Calculated properties

Q: What does harmonic transition-state theory on optB88-vdW//rev-vdW-DF2 give for CH₃C* → CH₂C* + H* on the Al-terminated Ni₂Al₃(101̄1) surface (remark: the same calculation in rev-vdW-DF2 missed its lab check on barriers)?
A: The log10 of the forward rate coefficient in s⁻¹ at 200 °C is 0.4, the log10 of the forward rate coefficient in s⁻¹ at 300 °C is 2.5, the log10 of the forward rate coefficient in s⁻¹ at 400 °C is 4.0 and the log10 k_b (s⁻¹ per site, unit coverages) at 300 °C is 4.4.

Q: What does harmonic transition-state theory on r2SCAN+rVV10//rev-vdW-DF2 give for metal–ligand bond cleavage on Ir(211) (Ir(cyclo[C(CHCH₃)CHCHCHCH])(chd)* → Ir(chd)* + cyclo[C(CHCH₃)CHCHCHCH]*) (chd: 1,3-cyclohexadiene) (remark: the same calculation in rev-vdW-DF2 missed its lab check on barriers; an adsorbate's ring lies on the surface, and has nearly left its metal; an earlier saddle may be higher; no saddle, and the path may rise further)?
A: The log10 of the forward rate coefficient in s⁻¹ at 200 °C is 11.6, the log10 of the forward rate coefficient in s⁻¹ at 300 °C is 11.8 and the log10 of the forward rate coefficient in s⁻¹ at 400 °C is 11.9.